Computed values

* Ta₅W (Cmmm), neutral missing Ta atom (VTa) (next to 12 Ta and 2 W), supercell of 24 atoms: r2SCAN meta-GGA largest displacement magnitude among host-lattice atoms 0.185 Å
* In₄SSe₃ (Pm), neutral interstitial In (Inᵢ), supercell of 32 atoms: r2SCAN+D3(BJ) largest displacement magnitude among host-lattice atoms 0.330 Å
* Al₃La₂Zn₅ (P-4m2), neutral He interstitial (Heᵢ), supercell of 30 atoms: r2SCAN meta-GGA largest displacement magnitude among host-lattice atoms 0.286 Å
* CsPdTe (C2/m), neutral Cs vacancy, 36-atom cell: r2SCAN meta-GGA largest displacement magnitude among host-lattice atoms 0.299 Å
* Ni₂TeY₂ (P-6m2), neutral interstitial Ni (Niᵢ), supercell of 35 atoms: r2SCAN meta-GGA largest displacement magnitude among host-lattice atoms 0.128 Å
* LaZr2NbO8 (I-4), neutral Li interstitial, 24-atom cell: r2SCAN meta-GGA largest displacement magnitude among host-lattice atoms 0.223 Å
* Ge₁₃Sn₃ (Cm), neutral missing Sn atom (VSn) (site 3 of 3), supercell of 48 atoms: r2SCAN meta-GGA largest displacement magnitude among host-lattice atoms 2.291 Å
* Au₁₂InMg₃ (P4/mmm), neutral interstitial Au (Auᵢ), supercell of 32 atoms: r2SCAN meta-GGA largest displacement magnitude among host-lattice atoms 1.310 Å
* Al₅AsGa₃P₇ (R3m), neutral interstitial Ga (Gaᵢ), supercell of 48 atoms: r2SCAN meta-GGA largest displacement magnitude among host-lattice atoms 0.242 Å
* Nb7Mo5 (Cmmm), neutral N interstitial, 24-atom cell: r2SCAN meta-GGA largest displacement magnitude among host-lattice atoms 0.327 Å
* Al₃CuRu₂ (P4/nmm), neutral C interstitial (Cᵢ), supercell of 24 atoms: r2SCAN meta-GGA largest displacement magnitude among host-lattice atoms 0.305 Å
* Ni3TeO6-type FeMn₂O₆W, neutral Cu interstitial (Cuᵢ), supercell of 40 atoms: r2SCAN meta-GGA largest displacement magnitude among host-lattice atoms 0.457 Å
* CoGa₂Ti₆ (P-62m), neutral missing Ti atom (VTi) (14-fold site), supercell of 27 atoms: r2SCAN meta-GGA largest displacement magnitude among host-lattice atoms 0.189 Å
* hollandite-type Cr₄KO₈, neutral N interstitial (Nᵢ), supercell of 26 atoms: r2SCAN meta-GGA largest displacement magnitude among host-lattice atoms 1.071 Å
* Al₃CoSc₃Sn₂ (P31m), neutral C interstitial (Cᵢ), supercell of 27 atoms: r2SCAN meta-GGA largest displacement magnitude among host-lattice atoms 0.258 Å
* AgCCa₂Ir (P4/mmm), neutral Xe interstitial (Xeᵢ), supercell of 30 atoms: r2SCAN meta-GGA largest displacement magnitude among host-lattice atoms 0.962 Å
* BaCuLaO₄ (I4mm), neutral missing O atom (VO) (next to 1 Cu and 1 La), supercell of 35 atoms: r2SCAN meta-GGA largest displacement magnitude among host-lattice atoms 0.209 Å
* IrNbO₉W (P3), neutral H interstitial (Hᵢ), supercell of 36 atoms: r2SCAN meta-GGA largest displacement magnitude among host-lattice atoms 0.310 Å
* FePO₄ (iron phosphate) (P-1), neutral Li interstitial (Liᵢ), supercell of 36 atoms: r2SCAN meta-GGA largest displacement magnitude among host-lattice atoms 0.212 Å
* CdS₅SeZn₅ (R3), neutral Cu interstitial (Cuᵢ), supercell of 24 atoms: r2SCAN meta-GGA largest displacement magnitude among host-lattice atoms 0.158 Å
* antifluorite potassium hexabromoosmate, neutral H interstitial (Hᵢ), supercell of 36 atoms: r2SCAN meta-GGA (remark: doubtful: the cell's symmetry or starting geometry may have kept it from a lower structure) largest displacement magnitude among host-lattice atoms 0.029 Å
* alpha-cristobalite GeO2 (P41212), neutral H interstitial, 24-atom cell: r2SCAN meta-GGA largest displacement magnitude among host-lattice atoms 0.327 Å
* AlF₇MgNa₂ (Imma), neutral missing F atom (VF) (next to 1 Al), supercell of 44 atoms: r2SCAN meta-GGA largest displacement magnitude among host-lattice atoms 0.237 Å
* Pd₂O₃ (palladium(III) oxide) (Cmmm), neutral interstitial Pd (Pdᵢ), supercell of 30 atoms: r2SCAN meta-GGA largest displacement magnitude among host-lattice atoms 1.229 Å
* Ge₃Si₄ (R-3m), neutral interstitial Ge (Geᵢ), supercell of 42 atoms: r2SCAN meta-GGA largest displacement magnitude among host-lattice atoms 1.423 Å
* scheelite-type barium tungstate (I4₁/a), neutral F interstitial (Fᵢ), supercell of 24 atoms: r2SCAN meta-GGA largest displacement magnitude among host-lattice atoms 1.135 Å
* Al₃As₆In₄P (R3m), neutral interstitial In (Inᵢ), supercell of 42 atoms: r2SCAN meta-GGA largest displacement magnitude among host-lattice atoms 1.575 Å
* AsCaMn₂N (Cmcm), neutral interstitial Ca (Caᵢ), supercell of 30 atoms: r2SCAN meta-GGA largest displacement magnitude among host-lattice atoms 1.218 Å
* Rb2PtBr2I4 (I4/mmm), neutral Br interstitial, 36-atom cell: r2SCAN meta-GGA largest displacement magnitude among host-lattice atoms 0.167 Å
* r-boron nitride (R3m), neutral H interstitial (Hᵢ), supercell of 64 atoms: r2SCAN+rVV10 largest displacement magnitude among host-lattice atoms 0.437 Å
* NSc₆Sn₂ (Fm-3m), neutral interstitial Sc (Scᵢ), supercell of 36 atoms: r2SCAN meta-GGA (remark: doubtful: the result may have an error that comes from the set-up or the analysis) largest displacement magnitude among host-lattice atoms 1.722 Å
* Au3GaAl2 (P21/m), neutral Al interstitial, 24-atom cell: r2SCAN meta-GGA largest displacement magnitude among host-lattice atoms 0.485 Å